At the LAK on r2SCAN geometries level, an O atom (bonded to 1 Ga and 3 Zn; 3.75 Å from the defect) at interstitial H (charge -1; as a hydroxyl; nearest metals Ga at 2.4 Å, Zn at 2.5 Å, In at 3.1 Å, Ga at 3.4 Å and Zn at 3.6 Å) in low-density a-InGaZnO₄ (ρ = 5.53 g/cm³) (remark: such values missed their lab check; a learned potential made the glass; metals trap two of the electrons, and in HSE06 such forms are almost never as stable as charge +1; includes a lasting rearrangement of the glass) shows a quadrupole coupling C_Q of ¹⁷O of -2.21 MHz.